Calculated properties

| Formula | Symmetry | Functional | Electron band mass [m₀] |
|---|---|---|---|
| Nd₂Fe₂O₃Se₂ | I4/mmm | r2SCAN meta-GGA | 25.00 |
| NaSr₂LaTi₄O₁₂ | P4̄2m | r2SCAN meta-GGA | 0.80 |
| Rb₂WOCl₅ | I4mm | r2SCAN+U+rVV10 | 4.00 |
| C₁₄H₁₄N₂O₆Sn | C2/c | r2SCAN+rVV10 | 29.00 |
| KLiTmF₅ | P2₁/c | r2SCAN meta-GGA | 0.61 |
| C₄H₄Br₂O₄ | P2₁/c | r2SCAN+rVV10 | 4.20 |
| Mg₃SeS₂ | Cc | r2SCAN meta-GGA | 0.26 |
| NaAuS3 | C2/c | r2SCAN meta-GGA | 0.59 |
| C20H17N3O3 | P1 | r2SCAN+rVV10 | 13.00 |
| Bi₂CmO₄I | P4/mmm | r2SCAN meta-GGA | 0.24 |
| Tl₂MnBr₅ | Cm | r2SCAN+U+rVV10 | 1.60 |
| Rb₃NaV₂Cl₉ | C2/m | r2SCAN+U+rVV10 | 15.00 |
| LiIn₅Cl₆ | C2/m | r2SCAN+rVV10 | 0.41 |
| Na₂ZrSe₃ | C2/m | r2SCAN meta-GGA | 0.83 |
| NaCr₂CmO₈ | I4̄m2 | r2SCAN meta-GGA | 1.30 |
| Am₄OBr₆ | P6₃mc | r2SCAN+rVV10 | 0.28 |
| Rb2PbSi2O7 | C2/c | r2SCAN meta-GGA | 0.79 |
| Ag₂NiGaF₈ | P2/m | r2SCAN+U | 6.80 |
| K₂LaPuS₄ | P2/m | r2SCAN+rVV10 | 8.80 |
| ordered CaTe₀.₅Se₀.₅ | R3̄m | r2SCAN+rVV10 | 0.38 |
| YAuSe₂ | Ima2 | r2SCAN meta-GGA | 0.28 |
| CsV(SO₄)₂ | P3̄ | r2SCAN+U | 6.60 |
| Zr₂Pd₂AlBi | I4̄2d | r2SCAN meta-GGA | 0.63 |
| Pu₂O₂BrCl | P4mm | r2SCAN+rVV10 | 3.80 |
| FeHCl₄ | P2₁/m | r2SCAN+U+rVV10 | 34.00 |
| Na₂BaMg(PO₄)₂ | P3̄ | r2SCAN meta-GGA | 0.47 |
| Cs₂AgYF₆ | Fm3̄m | r2SCAN meta-GGA | 0.55 |
| Tl3WI2Br6 | P-1 | r2SCAN+U+rVV10 | 1.20 |
| AgCuCl₆ | P1̄ | r2SCAN+rVV10 | 3.60 |
| Ba₂CuAmO₆ | I4/mmm | r2SCAN meta-GGA | 7.80 |
| Zn(HSO4)2 | P21/c | r2SCAN meta-GGA | 0.56 |
| CoMnAlO4 | P4122 | r2SCAN+U | 1.30 |